First-principles data

Compound & Symmetry & Method & Result & measured \\
\hline
ordered In$_{0.2}$Ga$_{0.8}$P & Cm & HSE & density 4.269 g/cm³; ⟨d$_{NN}$⟩ 2.380 Å; a 13.01 Å; unit-cell edge length b 3.917 Å; unit cell dimension c 9.615 Å; conventional unit-cell parameter β 119.4 ° & - \\
BiCs$_2$S$_4$Y & P2/m & r²SCAN & density 4.790 g/cm³; ⟨d$_{NN}$⟩ 2.969 Å; a 7.201 Å; unit-cell edge length b 4.133 Å; unit cell dimension c 8.400 Å; conventional unit-cell parameter β 106.4 ° & - \\
O$_{12}$OsP$_6$ & R$\bar{3}$ & r2SCAN+D3(BJ) & density 3.513 g/cm³; ⟨d$_{NN}$⟩ 1.629 Å; a 10.14 Å; unit cell dimension c 9.040 Å; ⟨d⟩ from the P site to its 7 NNs 2.433 Å & - \\
Cl$_6$Li$_2$RbSb & R$\bar{3}$ & GGA-PBEsol & density 2.519 g/cm³; ⟨d$_{NN}$⟩ 2.616 Å; a 6.496 Å; unit cell dimension c 23.47 Å; ⟨d⟩ from the Sb site to its 6 NNs 2.648 Å & - \\
ordered Mo$_{0.25}$W$_{0.75}$Te$_2$ & P$\bar{1}$ & r2SCAN+D3(BJ) & density 8.866 g/cm³; ⟨d$_{NN}$⟩ 2.739 Å; a 6.996 Å; unit-cell edge length b 7.189 Å; unit cell dimension c 14.65 Å & - \\
Ba$_4$O$_8$RuTi & Cmmm & r²SCAN & density 6.356 g/cm³; ⟨d$_{NN}$⟩ 2.200 Å; a 5.719 Å; unit-cell edge length b 13.21 Å; unit cell dimension c 5.715 Å; ⟨d⟩ from the Ba site to its 9 NNs 2.804 Å & - \\
MoNb$_2$Ni & P4/mmm & r²SCAN & density 9.095 g/cm³; ⟨d$_{NN}$⟩ 2.717 Å; a 3.220 Å; unit cell dimension c 5.993 Å; ⟨d⟩ from the Ni site to its 14 NNs 2.896 Å & - \\
C$_3$Ta$_2$ & Cmcm & r²SCAN & density 12.97 g/cm³; ⟨d$_{NN}$⟩ 1.873 Å; a 2.902 Å; unit-cell edge length b 17.79 Å; unit cell dimension c 3.946 Å; average distance from the C site to its first coordination shell 2.004 Å & - \\
BeHg2SSe2 & P3m1 & r²SCAN & density 8.348 g/cm³; ⟨d$_{NN}$⟩ 2.651 Å; a 3.761 Å; unit cell dimension c 9.746 Å; ⟨d⟩ from the Be site to its 6 NNs 2.502 Å & - \\
SbScV & I4/mmm & r²SCAN & density 6.190 g/cm³; ⟨d$_{NN}$⟩ 2.806 Å; a 3.973 Å; unit cell dimension c 14.79 Å; ⟨d⟩ from the Sc site to its 9 NNs 3.018 Å & - \\
CdO$_{10}$V$_4$ & Amm2 & r²SCAN & density 3.583 g/cm³; ⟨d$_{NN}$⟩ 1.758 Å; a 11.31 Å; unit-cell edge length b 3.605 Å; unit cell dimension c 10.83 Å; ⟨d⟩ from the Cd site to its 4 NNs 2.206 Å & - \\
GaMg$_2$ & C2/m & r²SCAN & density 3.259 g/cm³; ⟨d$_{NN}$⟩ 2.856 Å; a 11.72 Å; unit-cell edge length b 3.163 Å; unit cell dimension c 6.810 Å; conventional unit-cell parameter β 107.2 ° & GaMg2 (P-62c): density = 3.25 g/cm³ (single crystal, X-ray density) \\